* scrutinyite-type SnO₂, at a temperature of 300 K: r²SCAN 50% thermal conductivity accumulation frequency 81 cm-1, 90% thermal conductivity accumulation frequency 217 cm-1
* CaMg₂Se₃ (space group Immm): r²SCAN one-dimensional rms displacement of Ca atoms at 0 K 0.051 Å, one-dimensional rms displacement of Mg atoms at 0 K 0.065 Å, one-dimensional rms displacement of Se atoms at 0 K 0.043 Å
* Mn(SeO3)2 (space group P21/c): r²SCAN+U and HSE06 highest LO frequency of the IR-active modes 824 cm-1
* Ti₄TaC₅ (space group I4/m): r²SCAN largest phonon frequency in the Brillouin zone 786 cm-1, centroid of the phonon DOS 434 cm-1, first-moment Debye temperature 832 K, largest gap in the phonon spectrum 85 cm-1, vibrational zero-point energy 80.7 meV/atom, c_v at 298 K 0.399 J g⁻¹ K⁻¹
* ZnInGaTe₄ (space group I4̄), conduction electrons: r²SCAN with spin–orbit coupling thermopower S with 1e+18 carriers/cm³ at 600 K -560 uV/K, thermopower S with 1e+19 carriers/cm³ at 600 K -364 uV/K, thermopower S with 1e+20 carriers/cm³ at 600 K -186 uV/K, thermopower S with 1e+21 carriers/cm³ at 600 K -76 uV/K
* CaMg(AsO4)F (space group C2/c), electrons: HSE06 with spin–orbit coupling thermopower S with 1e+18 carriers/cm³ at 600 K -488 uV/K, thermopower S with 1e+19 carriers/cm³ at 600 K -292 uV/K, thermopower S with 1e+20 carriers/cm³ at 600 K -120 uV/K
* AgBS₂ (space group I4̄2d): r²SCAN one-dimensional rms displacement of Ag atoms at 0 K 0.050 Å, one-dimensional rms displacement of B atoms at 0 K 0.059 Å, one-dimensional rms displacement of S atoms at 0 K 0.048 Å
* Ga₄GeSb₂Se (space group I4̄2m), conduction electrons: HSE06 with spin–orbit coupling thermopower S with 1e+18 carriers/cm³ at 900 K -362 uV/K, thermopower S with 1e+19 carriers/cm³ at 900 K -286 uV/K, thermopower S with 1e+20 carriers/cm³ at 900 K -131 uV/K